unsupported 8-cation-layer HfO₂ (112) slab cleaved from the tetragonal P42/nmc phase, Miller indices referred to a 3.6 × 3.6 × 5.2 Å cell, 1 NH₃ adsorbed per 36 Å² surface cell on each side / r²SCAN+rVV10 (remark: not checked against measurements; it may have no barrier to the lower form; only metastable) / mean bond length of NH2 bound to 1 cation (at the surface) 2.02 Å / mean Bader charge of NH2 bound to 1 cation (at the surface) -0.56 e / mean bond length of O bound to 3 cations (at the surface) 2.08 Å / mean Bader charge of O bound to 3 cations (at the surface) -1.31 e / mean bond length of OH bound to 1 cation (at the surface) 1.96 Å / mean Bader charge of OH bound to 1 cation (at the surface) -0.65 e